DFT results

Zn3BeTe4 (space group I-42m) by r2SCAN => crystal density 5.51 g cm⁻³, formation energy ΔE_cp relative to the most competing phases 7 meV per atom, cohesion energy 2.69 eV/atom
orthorhombic Bi3Ba2 (space group Immm) by PBEsol => crystal density 7.98 g cm⁻³, formation energy ΔE_cp relative to the most competing phases -14 meV per atom, density of states at the Fermi level 0.46 per eV per atom
rhombohedral PdHf4C3 (space group R-3m) by r2SCAN+rVV10 => crystal density 12.69 g cm⁻³, formation energy ΔE_cp relative to the most competing phases 59 meV per atom, cohesion energy 7.77 eV/atom, density of states at the Fermi level 0.36 per eV per atom
CdZn4Te5 (space group P3m1) by r2SCAN => crystal density 5.63 g cm⁻³, formation energy ΔE_cp relative to the most competing phases 19 meV per atom, cohesion energy 2.38 eV/atom
hexagonal Nb3Se4 (space group P63/m) by r2SCAN+D4 => crystal density 6.48 g cm⁻³, formation energy ΔE_cp relative to the most competing phases -41 meV per atom, density of states at the Fermi level 0.45 per eV per atom
rhombohedral AlCd8Au6 (space group R-3) by r2SCAN => crystal density 11.30 g cm⁻³, formation energy ΔE_cp relative to the most competing phases -1 meV per atom, cohesion energy 2.42 eV/atom, density of states at the Fermi level 0.32 per eV per atom
orthorhombic Ta8B11 (space group Imm2) by r2SCAN => crystal density 13.22 g cm⁻³, formation energy ΔE_cp relative to the most competing phases 18 meV per atom, cohesion energy 7.69 eV/atom, density of states at the Fermi level 0.23 per eV per atom
tetragonal B2CS (space group I-42d) by r2SCAN => crystal density 3.09 g cm⁻³, formation energy ΔE_cp relative to the most competing phases 75 meV per atom, cohesion energy 5.96 eV/atom
orthorhombic Cs3TlS2O8 (space group Pmn21) by r2SCAN => crystal density 4.76 g cm⁻³, formation energy ΔE_cp relative to the most competing phases 3 meV per atom, cohesion energy 4.19 eV/atom
orthorhombic Ta3N5 by r2SCAN => crystal density 9.95 g cm⁻³, formation energy ΔE_cp relative to the most competing phases -114 meV per atom, cohesion energy 7.25 eV/atom [experiment: density 9.85 g/cm³]
monoclinic ZrNa2Se3 (space group C2/m) by r2SCAN => crystal density 4.32 g cm⁻³, formation energy ΔE_cp relative to the most competing phases -84 meV per atom, cohesion energy 4.12 eV/atom
LuMn6Sn6 (space group P6/mmm) by r2SCAN => crystal density 8.17 g cm⁻³, formation energy ΔE_cp relative to the most competing phases 1 meV per atom, cohesion energy 3.49 eV/atom, density of states at the Fermi level 0.51 per eV per atom
monoclinic SrSbBr (space group C2/m) by r2SCAN+rVV10 => crystal density 5.32 g cm⁻³, formation energy ΔE_cp relative to the most competing phases -34 meV per atom, cohesion energy 3.73 eV/atom, density of states at the Fermi level 0.01 per eV per atom
tetragonal Ru2LuSi2 (space group I4/mmm) by r2SCAN => crystal density 8.93 g cm⁻³, formation energy ΔE_cp relative to the most competing phases -110 meV per atom, cohesion energy 6.18 eV/atom, density of states at the Fermi level 0.43 per eV per atom
orthorhombic Ti6Ge5 (space group Ibam) by r2SCAN => crystal density 6.19 g cm⁻³, formation energy ΔE_cp relative to the most competing phases 15 meV per atom, cohesion energy 5.02 eV/atom, density of states at the Fermi level 0.85 per eV per atom
Mn3Ru (space group Cmcm) by r2SCAN => crystal density 7.96 g cm⁻³, formation energy ΔE_cp relative to the most competing phases 19 meV per atom, cohesion energy 4.13 eV/atom, density of states at the Fermi level 0.62 per eV per atom
scheelite-type MoCaO4 by r2SCAN => crystal density 4.27 g cm⁻³, formation energy ΔE_cp relative to the most competing phases -186 meV per atom, cohesion energy 5.93 eV/atom [experiment: density 4.23 g/cm³ (powellite)]
tetragonal Nb4TaC4 (space group I4/m) by r2SCAN+rVV10 => crystal density 9.07 g cm⁻³, formation energy ΔE_cp relative to the most competing phases 40 meV per atom, cohesion energy 8.05 eV/atom, density of states at the Fermi level 0.34 per eV per atom
tetragonal Ta2Mg3O8 (space group I41/a) by r2SCAN => crystal density 6.35 g cm⁻³, formation energy ΔE_cp relative to the most competing phases 61 meV per atom, cohesion energy 6.41 eV/atom
orthorhombic ordered Mg0.4Zn0.6Se0.2S0.8 (space group Cmc21) by r2SCAN => crystal density 3.50 g cm⁻³, formation energy ΔE_cp relative to the most competing phases 18 meV per atom, cohesion energy 3.43 eV/atom
tetragonal Hg3AgLu4 (space group I4/mmm) by r2SCAN+rVV10 => crystal density 12.79 g cm⁻³, formation energy ΔE_cp relative to the most competing phases -1 meV per atom, cohesion energy 3.47 eV/atom, density of states at the Fermi level 0.53 per eV per atom
TaMo2 (space group Fd-3m) by r2SCAN+rVV10 => crystal density 12.27 g cm⁻³, formation energy ΔE_cp relative to the most competing phases 233 meV per atom, cohesion energy 6.73 eV/atom, density of states at the Fermi level 1.00 per eV per atom
trigonal Ta4Ra5O15 (space group P-3m1) by r2SCAN => crystal density 9.61 g cm⁻³, formation energy ΔE_cp relative to the most competing phases -37 meV per atom, cohesion energy 6.63 eV/atom
Rb2HgSnS4 (space group C2) by r2SCAN+rVV10 => crystal density 4.44 g cm⁻³, formation energy ΔE_cp relative to the most competing phases 2 meV per atom, cohesion energy 3.17 eV/atom